Computed values

With LDA, we obtain for Au substituting for Ag in AgCu₂ (No. 227) (1 of 8 replaced) (remark: doubtful: it includes the strain energy of another functional's geometry) a ΔE_sub of -0.23 eV.

With r2SCAN, we obtain for Ga substituting for Zn (site 2 of 2) in MgRh₅Zn₄ (No. 123) (1 of 16 replaced) a ΔE_sub of -1.05 eV.

With r2SCAN+D3(BJ), we obtain for Ti substituting for Pd in CsCl-type PdCu (1 of 16 replaced) a ΔE_sub of -1.11 eV.

With r2SCAN, we obtain for Bi substituting for Sb in Au₇AgIn₂Sb₂ (No. 139) (1 of 4 replaced) a ΔE_sub of 0.12 eV.

Calculations on Zn substituting for Sn in Ca₅Sn₂Sb (No. 69) (1 of 8 replaced) with LDA (remark: doubtful: it includes the strain energy of another functional's geometry) yield a ΔE_sub of 1.55 eV.

Calculations on substitutional P (site 6 of 9) in Si (No. 11) (1 of 36 replaced) with r2SCAN (remark: doubtful) yield a ΔE_sub of 0.28 eV.

Calculations on Pd substituting for Pt in L12-ordered Fe₃Pt (1 of 8 replaced) with HSE06 (remark: doubtful: it includes the strain energy of another functional's geometry) yield a ΔE_sub of -0.48 eV.

With HSE06, we obtain for Te substituting for As (next to 4 In) in In₇GaAs₈ (No. 119) (1 of 16 replaced) (remark: doubtful: it includes the strain energy of another functional's geometry) a ΔE_sub of 0.66 eV.

With r2SCAN, we obtain for Ag substituting for Mg (site 1 of 2) in Mg3HfAu4 (P4/mmm) (1 in 12) a ΔE_sub of 1.08 eV.

Calculations on Sb substituting for Sn (7-fold site) in Pd2NiSn4 (R-3m) (1 in 16) with r2SCAN+SOC yield a ΔE_sub of 0.18 eV.

Calculations on Zr substituting for Ti in Ba₂TiFeO₆ (No. 225) (1 of 4 replaced) with r2SCAN yield a ΔE_sub of -1.10 eV.

Calculations on Bi substituting for Hg in stannite-type Cu₂HgSnTe₄ (1 of 4 replaced) with PBEsol yield a ΔE_sub of 0.93 eV.